r²SCAN+D3(BJ) run on TaTi₃S₄Se₄ in #156 finished: bulk modulus = 44 GPa
PET-OMAD-S (machine-learned potential) run on BaSr₂Mg in #99 finished: bulk modulus = 12 GPa
PET-OMat-S (machine-learned potential) run on NaLi₂BiBr₆ in #146 finished: bulk modulus = 18 GPa
GFN1-xTB (tight binding) run on InGa₃Al₂P₆ in #156 finished: bulk modulus = 71 GPa
GGA-PBEsol run on BaMg₄Pb₂Si in #123 finished: bulk modulus = 42 GPa
GGA-PBEsol run on NiAg₂ in #139 finished: bulk modulus = 145 GPa
GGA-PBEsol run on W4Ag in I4/m finished: bulk modulus = 269 GPa
GGA-PBEsol run on YSc3Ga2N6 in P2/m finished: bulk modulus = 191 GPa
LDA run on Ca3InO in Pm-3m finished: bulk modulus = 58 GPa
GGA-PBEsol run on Ca4SOF4 in C2/m finished: bulk modulus = 79 GPa
GGA-PBEsol run on InAlS3 in R3c finished: bulk modulus = 88 GPa
r²SCAN run on SrLaZnNbO₆ in #1 (remark: doubtful) finished: bulk modulus = 155 GPa